Simulation summary

YAgF$_4$ (R$\bar{3}$m), (11$\bar{2}$0) surface plane, 7.9 Å film by HSE06 → calculated band gap 4.68 eV
strontium dibromide (SrBr$_2$) (Pnma), (100) surface plane, 11.5 Å film by PBEsol → calculated band gap 4.19 eV